First-principles data

We ran r2SCAN+rVV10 on a neutral Sb atom on Si's site in Si(001)-2×1 with H termination (in-plane supercell area of 2.36 nm²) (remark: this method missed its lab check; a state is metallic, and so sensitive to the k-mesh) and found that its E_seg from layer 9 to layer 6, negative if favourable is 0 eV and its segregation energy from the ninth atomic layer to the top atomic layer, with that site's H gone to the gas as ½ H2 (negative if favourable) is -1.28 eV.